DFT results

Compound, System, Theory, Remark, Al 2p3/2 relative binding energy (substrate line set to zero) [eV]
clean amorphous Al2O3, "surface Al atom (bonded to 3 O, and to Ru of the adsorbate; 0.5 Å below the adsorbate-free surface's top heavy atom) beside intact adsorbed RuCp2, coverage 0.90 per nm²", PBEsol ΔSCF on r²SCAN+rVV10 geometries, "its lab check passed, but had no case like this; one small patch, and a learned potential made the glass; a bond of the surface opens", 0.23